Computed values

Na6MnS4 [P63mc], at 300 K
functional: r²SCAN
lattice thermal conductivity along the a axis: 1.4 W/m-K
phonon thermal conductivity along b: 1.4 W/m-K
c-axis lattice thermal conductivity: 1.6 W/m-K

monoclinic ordered FeAs0.5P1.5 [Pm]
functional: r²SCAN
remark: signs depend on the cell's orientation
Pockels tensor component r51: -0.34 pm/V
Pockels tensor component r53: -0.31 pm/V
Pockels tensor component r23: -0.22 pm/V
Pockels tensor component r42: -0.01 pm/V